Computed values

| Crystal | Symmetry | System | Theory | Remark | Result | experimental value |
|---|---|---|---|---|---|---|
| MnZn3S4 | Pm-3m | - | LDA | - | longitudinal speed of sound in a polycrystal 5.724 km/s; transverse speed of sound in a polycrystal 3.183 km/s; elastic Debye temperature 425.9 K | - |
| CrCS | Pmn21 | - | PBEsol | - | volume 10.7 Å³/atom | - |
| D019 MoCo$_3$ | - | - | PBE | - | density of states within about 0.4 eV of the Fermi level 0.939 states/eV per atom; spin polarisation near the Fermi level -2.06 %; largest spin moment on one atom 0.409 μB | - |
| AuLaO$_2$ | P6$_3$/mmc | - | PBEsol | - | calculated widest gap near the Fermi level 2.474 eV; calculated gap between filled and empty levels 2.474 eV | - |
| Cd6SeS5 | P31m | - | r2SCAN+rVV10+SOC | - | electron effective mass 0.15 m_e | - |
| NaLiCu$_2$O$_2$ | Immm | - | PBEsol | - | mean distance from Na to its 4 nearest neighbours 2.268 Å | - |
| (001)-oriented zinc metastannate surface | C2/m | 6.0 Å film | optB88-vdW | - | electron affinity 5.84 eV | - |
| Li$_3$TlSe$_3$ | Pm$\bar{3}$m | - | revPBE | - | highest zone-centre vibration of the computed cell 214.5 cm⁻¹ | - |
| (11$\bar{2}$0)-oriented ferroelectric lithium niobate surface | R3c | 5.2 Å film | PBE | - | surface energy 0.75 J/m2 | - |
| tetragonal tungsten trioxide | P4/ncc | neutral O vacancy (next to 2 W), 32-atom cell | r²SCAN | doubtful | net spin moment of the cell 0.444 μB; largest spin moment on one atom 0.041 μB | - |
| (110)-oriented rock-salt indium nitride surface | Fm$\bar{3}$m | 9.8 Å film | PBEsol | - | work function 4.49 eV | - |
| Bi$_2$Sb$_2$Se$_3$S$_3$ | Pm | - | r2SCAN+D3(BJ) | doubtful: it includes the strain energy of another functional's geometry | formation energy -0.37 eV/atom | - |
| (11$\bar{2}$0)-oriented BaHfN$_2$ surface | R3m | 5.5 Å film | PBE | - | ionization potential 2.73 eV | - |
| Li$_2$TaNbO$_6$ | R3 | neutral Li vacancy (site 2 of 2), 40-atom cell, from the pure elements | PBE | doubtful: it includes the strain energy of another functional's geometry | formation energy 5.06 eV | - |
| ordered Sn$_{0.5}$Ge$_{0.5}$O$_2$ | Cmmm | P-for-O substitution (next to 1 Ge and 2 Sn), 1 in 16 | HSE06@PBE | - | calculated widest gap near the Fermi level 0.751 eV; calculated gap between filled and empty levels 0.751 eV; net spin moment of the cell 0.994 μB; largest spin moment on one atom 0.266 μB | - |
| TiSnS4 | P2/m | sheet, 1 layer | PBE+D3(BJ) | - | electron affinity 6.31 eV | - |
| Rb4PdPtC4 | C2/m | (010) surface, 5.3 Å film | PBEsol | - | electron affinity 0.59 eV | - |
| Sc$_2$BiO$_4$Br | P4/mmm | - | PBE | - | formation energy -2.47 eV/atom | - |
| WSeTe | - | neutral Se vacancy in a sheet, 36-atom cell | PBEsol | - | ionization potential 4.85 eV | - |
| wurtzite SiGe | P63mc | (11-20) surface, 9.9 Å film, hydrogen-capped | HSE06@PBE | - | calculated smallest direct gap 2.462 eV | - |
| indium(I) chloride | - | (001)-oriented film, about 9 Å thick, with Au for the outermost In | PBEsol | - | ionization potential 6.42 eV | - |
| vacancy-ordered double perovskite cesium hexachlorostannate | Fm$\bar{3}$m | - | LDA | doubtful: it includes the strain energy of another functional's geometry | formation energy -1.74 eV/atom | - |
| ordered Hf$_{0.75}$Zr$_{0.25}$O$_2$ | I$\bar{4}$2m | neutral O vacancy (4-fold site), 24-atom cell, from the pure elements | PBEsol | - | formation energy 6.29 eV | - |
| Ga$_2$AlAs$_3$ | I$\bar{4}$m2 | Zn-for-Ga substitution, 1 in 10 | PBE+D3 | doubtful: it includes the strain energy of another functional's geometry | substitution energy 0.75 eV | - |
| (101)-oriented thallium gallium telluride surface | I4/mcm | 5.3 Å film | LDA | doubtful: it includes the strain energy of another functional's geometry | surface energy 0.26 J/m2 | - |
| (100)-oriented InGaAlSb$_3$ surface | Imm2 | 11.1 Å film | PBEsol | - | mean distance to the nearest neighbour 2.679 Å; distance between the film's outermost nuclei 9.608 Å; shortest distance between two atoms 2.615 Å | - |
| beta-Si3N4 | P63/m | Ga substituting for Si, 1 in 12 | PBE+D3 | doubtful: it includes the strain energy of another functional's geometry | substitution energy 3.35 eV | - |
| 2H-tin disulfide | - | 2D sheet, 4 layers | optB86b-vdW | - | electron affinity 5.40 eV | SnS2 (P-3m1): electron affinity 4.2 eV |
| Si5C3Sn2 | Cm | - | r²SCAN | - | density 4.336 g/cm³; mean distance to the nearest neighbour 2.020 Å; lattice constant a 13.10 Å; lattice constant b 3.165 Å; lattice constant c 9.420 Å; β of the conventional cell 125.8 ° | - |
| (100)-oriented Si$_5$C$_3$Ge$_2$ surface | C2 | 7.6 Å film | PBEsol | doubtful: the cells may differ in a second way, such as a distortion that only some of them made, so their differences needn't come from the stated change | ionization potential 4.39 eV | - |
| MgZnGe2O6 | Cm | - | PBEsol | doubtful: the cell and its end members may not have kept one structure | energy of mixing from MgGeO3 and ZnGeO3 in the Cm structure 8.688 meV/atom | - |
| (110)-oriented ordered Sc$_{0.6}$In$_{0.4}$N surface | I4/mmm | 4.5 Å film | PBEsol | - | ionization potential 4.11 eV | - |